Calculated properties

kotoite-type nickel orthoborate by r2SCAN+U and HSE06 -> band center of the strongest IR absorption 1261 1/cm, integrated intensity of the strongest infrared absorption band 2654 km/mol, total infrared intensity 7674 km/mol, highest LO frequency of the IR-active modes 1405 1/cm